First-principles data

r²SCAN+SOC run on Ir6Zn5Ge (Cmmm), (010) facet, 12.7 Å thick (remark: doubtful: it includes the strain energy of another functional's geometry) finished: surface energy σ = 1.96 J/m2
TASK run on Mg2GeO4 (Pbam), (010) surface, 4.5 Å film finished: ionization potential (IP) = 5.73 eV
PBEsol run on AgGaSTe (Cc), (010) facet, 12.7 Å thick finished: conduction band minimum below the vacuum level = 4.11 eV
rVV10 run on Ta2NbMoSe8 (P-6m2) finished: bulk modulus = 47 GPa
MACE-MPA-0 (machine-learned potential) run on mu-Ta6Co7 finished: Hill-averaged shear modulus G_H = 77.11 GPa, isotropic Young's modulus in the Voigt–Reuss–Hill (VRH) scheme = 207.3 GPa, elastic tensor component C11 = 324.0 GPa, elastic tensor component C12 = 161.6 GPa, elastic tensor component C13 = 164.1 GPa, elastic tensor component C33 = 368.4 GPa
HSE06 run on TaTi2W4Cr (C2/m) finished: density of states within about 0.4 eV of the Fermi energy = 0.831 states/eV per atom
PBEsol+DMFT run on ordered W0.2Mo0.8N (P-6m2) finished: largest long-lived d-shell local moment in the paramagnetic state = 0.105 Bohr magnetons, maximum short-time (τ = 0) d-shell moment = 1.707 Bohr magnetons
BEEF-vdW run on Ti5Co6Cu (Immm), (001) surface, 18.1 Å film finished: density of states within about 0.2 eV of the Fermi energy = 0.836 states/eV per atom